A substitutional Y impurity at the Ge site (YGe) in argutite (germania) (charge 0, spin 1/2, about Cs symmetry, nucleus: Ge with 6 O at 1.83 to 1.96 Å, 1.96 Å from the atom with the most spin) was studied in DD-PBE0 on HSE06 geometries, where its quadrupole coupling eQVzz/h of ⁷³Ge equals 17.6 MHz and its net spin on the atom (in its Voronoi cell) equals -0.008 electrons. A Ge–Mg defect pair (GeAl–MgAl) in aluminum nitride (charge +1, spin 1/2, about Cs symmetry, nucleus: Ge with 4 N at 1.85 to 1.88 Å, part of the defect, 4.95 Å from the atom with the most spin) was studied in PBEsol on HSE06 geometries, where its quadrupole coupling eQVzz/h of ⁷³Ge equals 6.68 MHz and its net spin on the atom (in its Voronoi cell) equals 0.001 electrons. A Ge–Ge defect pair (GeSi–GeSi) in beta-silicon nitride in P6_3/m, hexagonal (charge -1, spin 1/2, about C1 symmetry, nucleus: Ge with 4 N at 1.81 to 1.83 Å, part of the defect, 3.2 Å from the atom with the most spin) was studied in hybrid DFT (HSE06) (remark: this charge is never the stable one), where its quadrupole coupling eQVzz/h of ⁷³Ge equals 20.5 MHz, its field-gradient asymmetry η equals 0.65, its net spin on the atom (in its Voronoi cell) equals 0.002 electrons and its net p spin on the atom (in its PAW sphere) equals 0.001 electrons.